| formula | symmetry | system | functional | WF [eV] |
|---|---|---|---|---|
| hexagonal Au5 Rb1 | P6/mmm, no. 191 | (11-21)-oriented surface, RbAu₄-terminated, with Au beneath | r2SCAN meta-GGA | 3.87 |